Computed values

crystal, system, theory, remark, result
a-InGaZnO₄, "O atom (bonded to 1 In, 1 Ga and 1 Zn; 3.45 Å from the defect) at an O vacancy (charge +2; the missing O was bonded to 1 Ga and 2 Zn; nearest metals Zn at 2.6 Å, Zn at 2.8 Å, Zn at 2.9 Å, Ga at 2.9 Å and Ga at 3.5 Å)", HSE06 on r2SCAN geometries, such values missed their lab check; a learned potential made the glass, ¹⁷O quadrupole coupling C_Q (eQV_zz/h) 4.68 MHz
the gas-phase reaction WCl5 + SiH(OSiH3)3 → W(Si(OSiH3)3)Cl4 + HCl, second reactant: a molecular model of a hydride; surface modeled: silica, transition-state theory with Eckart tunneling on ωB97M-V//ωB97X-D3(BJ), "not checked against measurements; another of the model's groups binds in the highest saddle, which may lie too low; strong spin-orbit coupling is left out", base-10 logarithm of the limiting high-pressure rate constant k_∞ in cm³ molecule⁻¹ s⁻¹ at 100 °C -29.2; base-10 logarithm of the limiting high-pressure rate constant k_∞ in cm³ molecule⁻¹ s⁻¹ at 200 °C -26.3; base-10 logarithm of the limiting high-pressure rate constant k_∞ in cm³ molecule⁻¹ s⁻¹ at 300 °C -24.3; base-10 logarithm of the limiting high-pressure rate constant k_∞ in cm³ molecule⁻¹ s⁻¹ at 400 °C -22.9
"hydroxylated monoclinic HfO₂(-111) surface (2.3 terminal OH/nm², 2.3 bridging OH/nm²)", "C atom (in C5H5Ru; bonded to H, 2 C and Ru; one of 5 alike) of the adsorbed product of the step O-H* + RuCp2 → O-Ru(C5H5)* + CpH, adsorbed at a surface density of 0.76 × 10¹⁴ per cm²", r2SCAN ΔSCF on r2SCAN+rVV10 geometries, not checked against measurements; the product may have lower forms, "core-level C 1s binding-energy shift (relative to C bonded to H, 2 C and Ru in gaseous RuCp2) -0.08 eV; initial-state part of the C 1s shift (relative to C bonded to H, 2 C and Ru in gaseous RuCp2) 0.97 eV; final-state (screening) part of the C 1s shift (relative to C bonded to H, 2 C and Ru in gaseous RuCp2) -1.05 eV"
*CH₃ → *CH₂ + *H on the Hf/N-terminated HfN(100) facet, -, harmonic transition-state theory on rev-vdW-DF2, this method missed its lab check on barriers; the program warned about an electronic state, log₁₀ of the forward rate constant k_f (s⁻¹) at 200 °C -3.0; log₁₀ of the forward rate constant k_f (s⁻¹) at 300 °C -0.3; log₁₀ of the forward rate constant k_f (s⁻¹) at 400 °C 1.5; base-10 logarithm of the per-site reverse rate constant in s⁻¹ at 300 °C and unit coverages 6.2